Computed values

We ran r2SCAN on Nd$_2$RhSi$_3$ (P6/mmm, no. 191) and found that its unscreened plasma frequency is 3.0 eV, its ⟨v_F²⟩^(1/2) is 0.38 ×10⁶ m/s, its logarithmic moment ω$_{ln}$ of the Eliashberg function is 18 meV, its ħω̄_2 is 24 meV, its λ⟨ω²⟩ is 260 meV² and its phonon energy at which the cumulative electron-phonon coupling λ(ω) reaches half its total is 17 meV. When ullmannite-type PdSbS (P213) is calculated with r2SCAN, the unscreened plasma frequency is 2.4 eV, the ⟨v_F²⟩^(1/2) is 0.37 ×10⁶ m/s, the logarithmic moment ω$_{ln}$ of the Eliashberg function is 18 meV, the ħω̄_2 is 23 meV, the λ⟨ω²⟩ is 140 meV² and the phonon energy at which the cumulative electron-phonon coupling λ(ω) reaches half its total is 21 meV. We ran r2SCAN on YRhGe (Pnma) and found that its unscreened plasma frequency is 3.0 eV, its ⟨v_F²⟩^(1/2) is 0.41 ×10⁶ m/s, its N(E$_F$) for both spins is 0.39 per eV per atom, its λ$_e$-ph is 0.38, its electron–phonon transport coupling constant λ$_{tr}$ is 0.40 and its phonon energy ħω where cumulative λ$_{tr}$(ω) reaches λ$_{tr}$/2 is 14 meV. We ran PBEsol + spin-orbit coupling on TiW3 (P4/mmm) and found that its plasma frequency along the a axis is 6.8 eV and its plasma energy along the c axis is 6.9 eV.